First-principles data

We ran r2SCAN+rVV10 on monolayer GeI2 stacked on monolayer Mo0.75W0.25Se2 and found that its binding energy is 13.1 meV/Å², its spacing is 3.66 Å and its interface dipole is -0.0556 eV.

We ran r2SCAN+rVV10 on monolayer Mo0.5W0.5S2 stacked on monolayer PtSSe and found that its binding energy is 16.1 meV/Å², its spacing is 3.45 Å and its interface dipole is 0.0450 eV.

We ran r2SCAN+rVV10 on CdBr2 on MoSe2 and found that its binding energy is 12.6 meV/Å², its spacing is 3.54 Å and its interface dipole is -0.0568 eV.

We ran r2SCAN+rVV10 on monolayer PtSSe stacked on monolayer Mo0.25W0.75Te2 and found that its binding energy is 15.8 meV/Å², its spacing is 3.68 Å and its interface dipole is 0.0676 eV.

We ran r2SCAN+rVV10 on WSi2N4 on SnSb2Te4 and found that its binding energy is 16.4 meV/Å², its spacing is 3.54 Å and its interface dipole is -0.154 eV.

When monolayer WSeS stacked on monolayer HfSSe is calculated with r2SCAN+rVV10, the binding energy is 15.6 meV/Å², the spacing is 3.46 Å and the interface dipole is -0.0165 eV.

We ran r2SCAN+rVV10 on monolayer BiITe stacked on monolayer SnS2 and found that its binding energy is 11.9 meV/Å², its spacing is 3.49 Å and its interface dipole is -0.0838 eV.

When monolayer CaI2 stacked on monolayer SnS2 is calculated with r2SCAN+rVV10, the binding energy is 9.40 meV/Å², the spacing is 3.65 Å and the interface dipole is -0.0468 eV.

We ran r2SCAN+rVV10 on MgCl2 on HfSSe and found that its binding energy is 10.6 meV/Å², its spacing is 3.50 Å and its interface dipole is -0.0838 eV.

When monolayer MoTeS stacked on monolayer Mo0.25W0.75Se2 is calculated with r2SCAN+rVV10, the binding energy is 17.6 meV/Å², the spacing is 3.43 Å and the interface dipole is 0.0882 eV.

We ran r2SCAN+rVV10 on ZrS2 on Mo0.25W0.75Te2 (remark: unreliable, as it has next to no gap) and found that its binding energy is 15.9 meV/Å², its spacing is 3.58 Å and its interface dipole is 0.305 eV.

We ran r2SCAN+rVV10 on monolayer GeI2 stacked on monolayer MoSi2N4 and found that its binding energy is 14.0 meV/Å², its spacing is 3.49 Å and its interface dipole is 0.0733 eV.